Simulation summary

Task: estimate the RPBE ΔSCF on r²SCAN+rVV10 geometries result for an O atom (bonded to C, and to Ru of the surface; O-C 1.24 Å, O-surface Ru 2.17 Å; one of 3 alike) of intact adsorbed W(CO)6 on bare RuAl(110) surface (adsorbed at an areal density of 1.00/nm²) (remark: its lab check passed, but had no case like this; at best metastable, as a reacted form is lower).
Answer: core-level O 1s binding energy (from the Fermi level, calibrated to one measured line) 530.93 eV

Task: estimate the r²SCAN ΔSCF on r²SCAN+rVV10 geometries result for a surface O atom (bonded to 3 Hf, and to Hf of the adsorbate; 1.3 Å below the adsorbate-free surface's top heavy atom) beside the adsorbed product of the step O-Hf(NMe2)3* → O-Hf(NMe2)(NMeCH2)* + HNMe2 (earlier: Hf(NMe2)4 binds at O-H and loses NMe2 as HNMe2) on surface-hydroxylated m-HfO2(-111) (2.3 OH_t and 2.3 OH_br per nm²) (adsorbed at an areal density of 0.76/nm²) (remark: its lab check passed, but had no case like this; the product may have lower forms).
Answer: core-level O 1s binding energy (from the vacuum level of the adsorbate-free surface, calibrated to one measured line) 535.50 eV, core-level O 1s binding-energy shift (relative to the substrate's own line) 0.30 eV, initial-state part of the O 1s shift (relative to the substrate's own line) 0.27 eV and final-state (screening) part of the O 1s shift (relative to the substrate's own line) 0.03 eV

Task: estimate the HSE06 ΔSCF on r²SCAN+rVV10 geometries result for an O atom (in AlHO; bonded to H and Al) of the adsorbed product of the step (O)2AlMe* + H2O → (O)2Al(OH)* + CH4 (earlier: AlMe3 monomer binds at O-H and loses Me as CH4, then the grafted group loses Me as CH4 to another O-H) on hydroxylated α-Al2O3(0001) surface with 15.3 bridging OH groups per nm² (adsorbed at an areal density of 0.73/nm²) (remark: its lab check passed, but had no case like this; the product may have lower forms).
Answer: core-level O 1s binding energy (from the vacuum level of the adsorbate-free surface, calibrated to one measured line) 536.14 eV and core-level O 1s binding-energy shift (relative to the substrate's own line) 1.98 eV

Q: What does PBEsol ΔSCF on r²SCAN+rVV10 geometries give for an O atom (bonded to Ru, and to Zr of the surface; one of 2 alike) of intact adsorbed RuO4 on hydroxylated m-ZrO2(-111) slab with 4.5 bridge-bonded OH per nm² of surface (adsorbed at an areal density of 0.75/nm²) (remark: its lab check passed, but had no case like this; a bond of the surface opens; less sure, as electrons probably drifted into a level that the hole pulls down)?
A: The core-level O 1s binding energy (from the vacuum level of the adsorbate-free surface, calibrated to one measured line) is 535.42 eV and the core-level O 1s binding-energy shift (relative to the substrate's own line) is 0.59 eV.

Task: estimate the RPBE ΔSCF on r²SCAN+rVV10 geometries result for an O atom (bonded to C and Si, and to Mo of the surface) of intact adsorbed SiMe3(OEt) on bare Mo(110) (coverage 0.89 per nm²) (remark: its lab check passed, but had no case like this).
Answer: core-level O 1s binding energy (from the Fermi level, calibrated to one measured line) 532.79 eV

Task: estimate the HSE06 ΔSCF on r²SCAN+rVV10 geometries result for an O atom (in C4H10AlO4; bonded to C and Al; accepting an H bond from O) of the adsorbed product of the step O-AlMe(OiPr)* + O3 → O-AlMe(OCMe2-OOOH)* (earlier: AlMe2(OiPr) monomer binds at O-H and loses Me as CH4) on α-cristobalite SiO2(101) with 4.9 single silanols per nm² (coverage 0.61 per nm²) (remark: its lab check passed, but had no case like this; the product may have lower forms).
Answer: core-level O 1s binding energy (from the vacuum level of the adsorbate-free surface, calibrated to one measured line) 537.00 eV and core-level O 1s binding-energy shift (relative to the substrate's own line) -0.95 eV

Task: estimate the RPBE ΔSCF on r²SCAN+rVV10 geometries result for an O atom (in C4O4W; bonded to C; O-C 1.15 Å; one of 3 alike) of reacted W(CO)6 (split into C4O4W (on Ir and O) and 2 × CO (on Ir)) on Ir(111) surface with a 1/4 ML (2×2) oxygen overlayer in fcc hollow sites (adsorbed at an areal density of 0.98/nm²) (remark: its lab check passed, but had no case like this; other products may be lower).
Answer: core-level O 1s binding energy (from the Fermi level, calibrated to one measured line) 531.72 eV

Task: estimate the PBEsol ΔSCF on r²SCAN+rVV10 geometries result for an O atom (bonded to H and C) of intact adsorbed EtCOOH on bare Ru(0001) (coverage 0.99 per nm²) (remark: its lab check passed, but had no case like this).
Answer: core-level O 1s binding energy (from the Fermi level, calibrated to one measured line) 533.10 eV

Q: What does HSE06 ΔSCF on r²SCAN+rVV10 geometries give for an O atom (in OH; bonded to H, and to Al of the surface) of reacted H2O (split into OH (on Al) and H (on N)) on bare AlN(10-10) surface (adsorbed at an areal density of 1.08/nm²) (remark: its lab check passed, but had no case like this; other products may be lower)?
A: The core-level O 1s binding energy (from the vacuum level of the adsorbate-free surface, calibrated to one measured line) is 535.54 eV.

Q: What does r²SCAN ΔSCF on r²SCAN+rVV10 geometries give for an O atom (in C2H5O; bonded to C, and to Si of the surface) of reacted Si(OEt)4 (split into C6H15O3Si (on Si) and C2H5O (on Si)) on clean Si(100)-p(2×2) with buckled dimers (adsorbed at an areal density of 0.85/nm²) (remark: its lab check passed, but had no case like this; other products may be lower)?
A: The core-level O 1s binding energy (from the vacuum level of the adsorbate-free surface, calibrated to one measured line) is 536.71 eV.

Q: What does HSE06 ΔSCF on r²SCAN+rVV10 geometries give for a surface O atom (bonded to Ga and In, and to Ti of the adsorbate; 0.4 Å below the adsorbate-free surface's top heavy atom) beside the adsorbed product of the step O-H* + Ti(NMe2)4 → O-Ti(NMe2)3* + HNMe2 on OH-terminated amorphous InGaZnO4 (6.9 OH nm⁻²) (adsorbed at an areal density of 0.86/nm²) (remark: its lab check passed, but had no case like this; one small patch, and a learned potential made the glass; the surface is metastable, as it has a lower form; the product may have lower forms)?
A: The core-level O 1s binding energy (from the vacuum level of the adsorbate-free surface, calibrated to one measured line) is 534.89 eV and the core-level O 1s binding-energy shift (relative to the substrate's own line) is 0.35 eV.

Q: What does r²SCAN ΔSCF give for an O atom (bonded to 3 Al at 1.76 to 2.03 Å; 2.7 Å from the defect's centre; 5.3 Å into the amorphous Al2O3 from the electrode's outer plane) at interstitial O (3.5 Å into the amorphous Al2O3 from the electrode's outer plane) in a stack of amorphous Al2O3 between Mo(110) electrodes with 6.2 more O per nm² (remark: atoms' shifts narrowly missed their lab check; one small model of the interface; the stack has a lower, rebuilt form; includes a wider rearrangement of the stack; the oxide's binding energies are probably too high)?
A: The core-level O 1s binding energy (from the Fermi level, calibrated to one measured line) is 531.63 eV.

Task: estimate the r²SCAN ΔSCF on r²SCAN+rVV10 geometries result for an O atom (bonded to C; O-C 1.15 Å) of intact adsorbed tricarbonyl(1,3-cyclohexadiene)ruthenium on bare Cu(111) (coverage 1.14 per nm²) (remark: its lab check passed, but had no case like this; at best metastable, as a reacted form is lower).
Answer: core-level O 1s binding energy (from the Fermi level, calibrated to one measured line) 533.09 eV

Task: estimate the r²SCAN ΔSCF on HSE06 geometries result for the mean line of the regular O atoms inside the amorphous SiO2 in a stack of SiO2/4H-SiC(11-20) (remark: one small model of the interface).
Answer: core-level O 1s binding energy (from the valence band maximum of 4H-SiC, calibrated to one measured line) 531.32 eV

Task: estimate the r²SCAN ΔSCF on r²SCAN+rVV10 geometries result for an O atom (in C6H5CoO; bonded to C, and to 2 W of the surface) of reacted CoCp(CO)2 (split into C6H5CoO (on W) and CO (on W)) on clean W(110) (adsorbed at an areal density of 0.88/nm²) (remark: its lab check passed, but had no case like this; other products may be lower).
Answer: core-level O 1s binding energy (from the Fermi level, calibrated to one measured line) 531.20 eV

Task: estimate the RPBE ΔSCF on r²SCAN+rVV10 geometries result for an O atom (bonded to C, and to Rh of the surface) of intact adsorbed HCOOH on clean Rh(111) (adsorbed at an areal density of 1.01/nm²) (remark: at best metastable, as a reacted form is lower).
Answer: core-level O 1s binding energy (from the Fermi level, calibrated to one measured line) 532.15 eV

Task: estimate the HSE06 ΔSCF on r²SCAN+rVV10 geometries result for a surface O atom (bonded to 3 Mg, and to Mo of the adsorbate; level with the adsorbate-free surface's top heavy atom) beside the adsorbed product of the step O-H* + MoO2Cl2 → O-MoO2Cl* + HCl on hydroxyl-terminated MgO(111) with 13.1 bridging OH groups per square nanometer (adsorbed at an areal density of 1.09/nm²) (remark: its lab check passed, but had no case like this; the product may have lower forms).
Answer: core-level O 1s binding energy (from the vacuum level of the adsorbate-free surface, calibrated to one measured line) 533.10 eV and core-level O 1s binding-energy shift (relative to the substrate's own line) 1.01 eV

Task: estimate the HSE06 ΔSCF on r²SCAN+rVV10 geometries result for an O atom (in ClMoO2; bonded to Mo) of the adsorbed product of the step MoO2Cl2 → MoO2Cl* + Cl* on clean (101) face of TiO2 in the anatase structure (adsorbed at an areal density of 0.86/nm²) (remark: its lab check passed, but had no case like this; the product may have lower forms).
Answer: core-level O 1s binding energy (from the vacuum level of the adsorbate-free surface, calibrated to one measured line) 536.97 eV and core-level O 1s binding-energy shift (relative to the substrate's own line) 1.32 eV

Task: estimate the r²SCAN ΔSCF on r²SCAN+rVV10 geometries result for a surface O atom (bonded to H and 2 Zn; accepting an H bond from O; 0.2 Å above the adsorbate-free surface's top heavy atom) beside reacted acetic acid (split into C2H3O2 (on Zn) and H (on O)) on ZnO(0001) (wurtzite, hydroxylated, 5.6 bridging OH/nm²) (adsorbed at an areal density of 0.92/nm²) (remark: the slab has an unscreened polarization field; the slab's own field lowers the top's lines by roughly 0.2 eV against the substrate's; other products may be lower).
Answer: core-level O 1s binding energy (from the vacuum level of the adsorbate-free surface, calibrated to one measured line) 534.72 eV, core-level O 1s binding-energy shift (relative to the substrate's own line) 1.45 eV and initial-state part of the O 1s shift (relative to the substrate's own line) 0.40 eV

Q: What does r²SCAN ΔSCF on r²SCAN+rVV10 geometries give for an O atom (bonded to C and P; one of 3 alike) of gaseous trimethoxyphosphine (P(OMe)3) (isolated gas-phase molecule)?
A: The core-level O 1s binding energy (from the vacuum level, calibrated to one measured line) is 538.22 eV, the core-level O 1s binding-energy shift (relative to O bonded to 2 H in gaseous H2O) is -1.68 eV, the initial-state part of the O 1s shift (relative to O bonded to 2 H in gaseous H2O) is 0.24 eV and the final-state (screening) part of the O 1s shift (relative to O bonded to 2 H in gaseous H2O) is -1.92 eV.